DFT results

formula	space group	system	theory	remark	result
Al<sub>2</sub>FeSc	P4/mmm	(110) face, slab thickness = 8.3 Å	r2SCAN meta-GGA	-	electronic density of states near the Fermi level (within about 0.2 eV) 0.653 states/eV per atom; spin polarisation in the vicinity of the Fermi level -9.88 %; maximum spin magnetic moment on a single atom 2.546 μB
Ir<sub>2</sub>Mo	Cmcm	(010) face, slab thickness = 14.3 Å	DFT (PBEsol)	-	electronic density of states near the Fermi level (within about 0.2 eV) 0.978 states/eV per atom
CuGeAsSe	R3m	(11-20) face, slab thickness = 5.9 Å	DFT (PBEsol)	doubtful	electronic density of states near the Fermi level (within about 0.2 eV) 0.448 states/eV per atom
RuMgAs	P-62m	(10-10) face, slab thickness = 17.3 Å	r2SCAN meta-GGA	-	electronic density of states near the Fermi level (within about 0.2 eV) 0.520 states/eV per atom
Fe2GeO5	Cmcm	(010) surface, 9.8 Å film	r2SCAN meta-GGA	-	electronic density of states near the Fermi level (within about 0.2 eV) 0.116 states/eV per atom; spin polarisation in the vicinity of the Fermi level -14.27 %; maximum spin magnetic moment on a single atom 3.943 μB
BiNiTe	Pmn2<sub>1</sub>	(100) face, slab thickness = 11.9 Å	MS-B86bl	-	electronic density of states near the Fermi level (within about 0.2 eV) 0.610 states/eV per atom
Ru<sub>5</sub>VTa<sub>2</sub>	Pbam	(100) face, slab thickness = 8.0 Å	BEEF-vdW	-	electronic density of states near the Fermi level (within about 0.2 eV) 0.880 states/eV per atom
TaSiTe	P4/nmm	two-dimensional structure, 2L	MS-PBEl	-	electronic density of states near the Fermi level (within about 0.2 eV) 0.419 states/eV per atom